Computed values

Calculations on the tetragonal (P42/nmc) phase of Hf₀.₅Zr₀.₅O₂ doped with Lu on 18.8% of cation sites, with 4.69% of the O sites vacant for charge compensation (stress-free, one quasi-random Hf13Zr13Lu6O61 cell) with r2SCAN+rVV10 (remark: not checked against measurements; nearer to cubic than to tetragonal) yield a mean optical dielectric constant of 4.74.

Calculations on tetragonal (P42/nmc) ZrO2 with Gd on 12.5% of the cation sites and compensating vacancies on 3.12% of the O sites (clamped to the polar phase's (001) plane at 0% biaxial strain, in its own lowest orientation, one quasi-random Zr28Gd4O62 cell) with LDA (remark: not checked against measurements) yield a mean optical dielectric constant of 5.40.

With LDA, we obtain for P21/c-phase Hf₀.₅Zr₀.₅O₂ with 3.12% of cation sites Al, 3.12% of cation sites Ga and 1.56% of O sites vacant to compensate charge (stress-free, one quasi-random Hf15Zr15AlGaO63 cell) (remark: not checked against measurements) a mean optical dielectric constant of 5.05.

Calculations on P42/nmc-phase ZrO₂ whose cation sites are 3.12% Al and whose anion sites are 1.56% F (stress-free, one quasi-random Zr31AlO63F cell) with HSE06 (remark: not checked against measurements) yield a mean optical dielectric constant of 4.66.

Calculations on tetragonal (P42/nmc) HfO2 with Sn on 37.5% of the cation sites (stress-free, one quasi-random Hf20Sn12O64 cell) with HSE06 (remark: not checked against measurements; the tetragonal cell is distorted, and is tetragonal only on average) yield a mean optical dielectric constant of 4.31.

Calculations on vacancy-compensated Sm-doped Pca2₁ ZrO₂, Sm on 18.8% of cation sites and vacancies on 4.69% of O sites (stress-free, one quasi-random Zr26Sm6O61 cell) with HSE06 (remark: not checked against measurements; the polar phase is strongly distorted) yield a mean optical dielectric constant of 4.50.

Calculations on vacancy-compensated Yb-doped Pca2₁ HfO₂, Yb on 12.5% of cation sites and vacancies on 3.12% of O sites (stress-free, one quasi-random Hf28Yb4O62 cell) with r2SCAN+rVV10 (remark: not checked against measurements) yield a mean optical dielectric constant of 4.59.

Calculations on Pca2₁ HfO₂ with 6.25% Ta on cation sites and 3.12% N on anion sites (stress-free, one quasi-random Hf30Ta2O62N2 cell) with PBEsol (remark: not checked against measurements) yield a mean optical dielectric constant of 5.33.

Calculations on ZrO₂, tetragonal, S.G. P42/nmc, 12.5% of cation sites occupied by Ti (clamped to the polar phase's (001) plane at +2% biaxial strain, in its own lowest orientation, one quasi-random Zr28Ti4O64 cell) with PBEsol (remark: not checked against measurements; the tetragonal cell is distorted, and is tetragonal only on average) yield a mean optical dielectric constant of 5.58.

With r2SCAN, we obtain for the polar Pca2₁ phase of ZrO₂ with 6.25 cat.% Sr and 6.25 cat.% Mo (stress-free, one quasi-random Zr28Sr2Mo2O64 cell) (remark: not checked against measurements; the polar phase is strongly distorted) a mean optical dielectric constant of 5.09.

Calculations on 6.25 cat% Al-doped t-ZrO₂ (P42/nmc) with charge-compensating vacancies on 1.56% of the oxygen sites and dopants filling, one after another, neighboring cation layers normal to the polar-phase b axis (stress-free, Zr30Al2O63 cell) with HSE06 (remark: not checked against measurements) yield a mean optical dielectric constant of 4.67.

Calculations on vacancy-compensated Lu-doped ZrO₂ (monoclinic, P21/c) with 18.8% Lu on cation sites and 4.69% vacancies on O sites (stress-free, one quasi-random Zr26Lu6O61 cell) with LDA (remark: not checked against measurements; the monoclinic phase is strongly distorted) yield a mean optical dielectric constant of 5.05.

Calculations on tetragonal (P42/nmc) Hf0.5Zr0.5O2 with Ba on 3.12% of the cation sites and compensating vacancies on 1.56% of the O sites (clamped to the polar phase's (111) plane at 0% biaxial strain, in its own lowest orientation, one quasi-random Zr16Hf15BaO63 cell) with LDA (remark: not checked against measurements; the tetragonal cell is distorted, and is tetragonal only on average) yield a mean optical dielectric constant of 5.35.

Calculations on ZrO₂, tetragonal, S.G. P42/nmc, 18.8% of cation sites occupied by Ti (stress-free, one quasi-random Zr26Ti6O64 cell) with r2SCAN (remark: not checked against measurements; the tetragonal cell is distorted, and is tetragonal only on average) yield a mean optical dielectric constant of 5.24.

With LDA, we obtain for the tetragonal (P42/nmc) phase of HfO₂ doped with In on 6.25% of cation sites, with 1.56% of the O sites vacant for charge compensation (clamped to the polar phase's (001) plane at -2% biaxial strain, in its own lowest orientation, one quasi-random Hf30In2O63 cell) (remark: not checked against measurements; the tetragonal cell is distorted, and is tetragonal only on average) a mean optical dielectric constant of 5.16.

Calculations on monoclinic (P21/c) HfO2 with Zr on 50% of the cation sites, with the dopants filling adjacent cation planes in turn, normal to the polar phase's c axis (stress-free, Hf16Zr16O64 cell) with LDA (remark: not checked against measurements) yield a mean optical dielectric constant of 5.14.

Calculations on tetragonal (P42/nmc) Hf0.25Zr0.75O2 with Ge on 6.25% of the cation sites (stress-free, one quasi-random Zr23Hf7Ge2O64 cell) with LDA (remark: not checked against measurements; the cell is held, and may deform if free) yield a mean optical dielectric constant of 5.44.

With LDA, we obtain for tetragonal (P42/nmc) Hf0.5Zr0.5O2 (clamped to the polar phase's (011) plane at -1% biaxial strain, in its own lowest orientation, one quasi-random Hf16Zr16O64 cell) (remark: not checked against measurements) a mean optical dielectric constant of 5.39.

With LDA, we obtain for the P21/c monoclinic phase of Hf₀.₅Zr₀.₅O₂ with Y dopants on 9.38% of cation sites and P co-dopants on 9.38% (stress-free, one quasi-random Hf13Zr13Y3P3O64 cell) (remark: not checked against measurements; a more distorted form of the stress-free monoclinic phase is lower) a mean optical dielectric constant of 4.92.

Calculations on the tetragonal (P42/nmc) phase of HfO₂ doped with Be on 3.12% of cation sites, with 1.56% of the O sites vacant for charge compensation (clamped to the polar phase's (001) plane at 0% biaxial strain, in its own lowest orientation, one quasi-random Hf31BeO63 cell) with LDA (remark: not checked against measurements; the tetragonal cell is distorted, and is tetragonal only on average) yield a mean optical dielectric constant of 5.06.

With r2SCAN+rVV10, we obtain for the tetragonal polymorph of HfO₂ (P42/nmc) with 6.25% of its cation sites taken by La and 6.25% by Nb (clamped to the polar phase's (001) plane at -2% biaxial strain, in its own lowest orientation, one quasi-random Hf28La2Nb2O64 cell) (remark: not checked against measurements; the tetragonal cell is distorted, and is tetragonal only on average) a mean optical dielectric constant of 4.77.

Calculations on tetragonal ZrO₂ (P42/nmc) (clamped to the polar phase's (111) plane at -2% biaxial strain, in its own lowest orientation) with r2SCAN (remark: not checked against measurements) yield a mean optical dielectric constant of 5.04.

Calculations on monoclinic HfO₂ (P21/c) alloyed with Sn at 12.5% of the metal sites (stress-free, one quasi-random Hf28Sn4O64 cell) with PBEsol (remark: not checked against measurements) yield a mean optical dielectric constant of 4.96.

With r2SCAN+rVV10, we obtain for tetragonal (P42/nmc) Hf0.5Zr0.5O2 with Ge on 25% of the cation sites (stress-free, one quasi-random Hf12Zr12Ge8O64 cell) (remark: not checked against measurements; the tetragonal cell is distorted, and is tetragonal only on average; the cell is held, and may deform if free) a mean optical dielectric constant of 4.70.

With LDA, we obtain for tetragonal (P42/nmc) ZrO2 with Y on 6.25% of the cation sites, Si on 3.12% of the cation sites and compensating vacancies on 1.56% of the O sites (stress-free, one quasi-random Zr29Y2SiO63 cell) (remark: not checked against measurements) a mean optical dielectric constant of 5.40.

With LDA, we obtain for vacancy-compensated Sr-doped Pca2₁ ZrO₂, Sr on 6.25% of cation sites and vacancies on 3.12% of O sites (stress-free, one quasi-random Zr30Sr2O62 cell) (remark: not checked against measurements) a mean optical dielectric constant of 5.35.

With r2SCAN+rVV10, we obtain for tetragonal (P42/nmc) HfO2 with Si on 6.25% of the cation sites (clamped to the polar phase's (111) plane at +3% biaxial strain, in its own lowest orientation, one quasi-random Hf30Si2O64 cell) (remark: not checked against measurements; the tetragonal cell is distorted, and is tetragonal only on average) a mean optical dielectric constant of 4.59.

Calculations on tetragonal (P42/nmc) ZrO2 with La on 6.25% of the cation sites, compensating vacancies on 1.56% of the O sites and uncompensated vacancies on 1.56% of the O sites (stress-free, one quasi-random Zr30La2O62 cell) with HSE06 (remark: not checked against measurements; the tetragonal cell is distorted, and is tetragonal only on average) yield a mean optical dielectric constant of 4.82.

Calculations on the polar Pca2₁ phase of ZrO₂ with 12.5 cat.% Sc and 12.5 cat.% Nb (stress-free, one quasi-random Zr24Sc4Nb4O64 cell) with LDA (remark: not checked against measurements) yield a mean optical dielectric constant of 5.69.

Calculations on vacancy-compensated Gd-doped ZrO₂ (monoclinic, P21/c) with 12.5% Gd on cation sites and 3.12% vacancies on O sites (stress-free, one quasi-random Zr28Gd4O62 cell) with r2SCAN (remark: not checked against measurements) yield a mean optical dielectric constant of 4.71.

With r2SCAN, we obtain for the tetragonal (P42/nmc) phase of HfO₂ doped with Ba on 3.12% of cation sites, with 1.56% of the O sites vacant for charge compensation (clamped to the polar phase's (001) plane at -1% biaxial strain, in its own lowest orientation, one quasi-random Hf31BaO63 cell) (remark: not checked against measurements; the tetragonal cell is distorted, and is tetragonal only on average) a mean optical dielectric constant of 4.71.

With LDA, we obtain for the P21/c monoclinic phase of HfO₂ with Gd dopants on 3.12% of cation sites and Ta co-dopants on 3.12% (stress-free, one quasi-random Hf30GdTaO64 cell) (remark: not checked against measurements) a mean optical dielectric constant of 5.01.